When diffusion of the Ti self-interstitial along the (101) twin boundary in C54 TiSi2 (axes ordered a < b < c) is calculated with RPBE (remark: not checked against measurements), the E$_{segr}$ vs the same defect in bulk TiSi$_2$ (<0 = bound) is -0.01 eV. When diffusion of the Si vacancy along the coincidence interface of C54 TiSi2(001) with Ti-terminated TiN(111) (matched at 7:19 surface cells, rotated by 4.2°, TiN strained by -3.1% and -3.6%, with a the shortest axis and c the longest) is calculated with DFT-r2SCAN (remark: this method missed its lab check; an idealized interface; the host has moments that may be an artifact; not relaxed in its magnetic state; the interface was relaxed in a higher electronic state), the E$_{segr}$ vs the same defect in bulk TiSi$_2$ (<0 = bound) is -1.85 eV. We ran DFT-PBEsol on diffusion of the Si vacancy along the coincidence interface of C54 TiSi2(001) with Si-terminated 3C-SiC(111) (3:7 commensurate surface cells, twist angle 10.7°, in-plane strains of 1.6% and 1% in SiC, axes chosen so that a < b < c) (remark: the same calculation in r2SCAN missed its lab check; an idealized interface; may depend on the cell's width) and found that its E$_{segr}$ vs the same defect in bulk TiSi$_2$ (<0 = bound) is -1.86 eV. When diffusion of the Ti self-interstitial along the metastable form of the coincidence interface of C54 TiSi2(001) with N-terminated wurtzite AlN(000-1) (matched at 4:9 surface cells, rotated by 0.1°, AlN strained by 2.5% and 1.9%, with a the shortest axis and c the longest) is calculated with RPBE (remark: the same calculation in r2SCAN missed its lab check; an idealized interface; the defect's lowest form includes an antisite, and might come apart; not relaxed in its magnetic state; the clean interface may be only metastable), the E$_{segr}$ vs the same defect in bulk TiSi$_2$ (<0 = bound) is -3.68 eV.